DFT results

Compound; Space group; Method; net magnetization [Bohr magnetons per atom]
Sb2AsTe2; C2/m; r2SCAN+D4; 0.00